Simulation summary

With r2SCAN, we obtain for Re4TcC3 (P63/mmc, No. 194) a formation energy of -0.04 eV/atom. With r2SCAN, we obtain for BaTh2N3 (P-3m1, No. 164) (treated as non-magnetic) a formation energy of -1.54 eV/atom. With PBE0, we obtain for CaLuHfO3N (Pnma, No. 62) a formation energy of -3.02 eV/atom. Calculations on Tl2PdSnSe4 (I4/mcm) with r2SCAN yield a formation energy of -0.47 eV/atom. Calculations on YBiO4 (C2/c, No. 15) with r2SCAN+rVV10 yield a formation energy of -2.28 eV/atom. With LDA, we obtain for TaNb3Ir5Ga (P2/m, No. 10) a formation energy of -0.51 eV/atom. With HSE06, we obtain for Sr3W2O9 (C2/c, No. 15) a formation energy of -2.69 eV/atom. Calculations on EuGe15SiTe31 (P1, No. 1) with r2SCAN+rVV10 yield a formation energy of -0.08 eV/atom.